{"compound": "reaction RuO(hfac)* → Ru(hfac)* + O* on Ru(0001)", "system": "hfac: hexafluoroacetylacetonate", "method": "optB88-vdW//rev-vdW-DF2", "remark": "this method puts whole depositions too far uphill", "reaction energy at infinite separation of the adsorbed species [eV]": -0.27}
{"compound": "reaction Mo((CH3)3CN)2(N(CH3)2)2* → Mo(CH3C(CH2)(CH3)N)((CH3)3CN)(N(CH3)2)2* + H* on Mo(321)", "method": "rev-vdW-DF2", "remark": "this method puts whole depositions too far uphill", "reaction energy at infinite separation of the adsorbed species [eV]": -1.21}
{"compound": "SiO2(101) (α-cristobalite, 4.9 single SiOH/nm²)", "system": "reaction O-H* + MoOCl4 → O-MoCl4(OH)*, 1.63 nm² cell", "method": "rev-vdW-DF2//r2SCAN+rVV10", "remark": "not checked against measurements", "reaction energy to the adsorbed products, relative to the separated reactants [eV]": -0.30}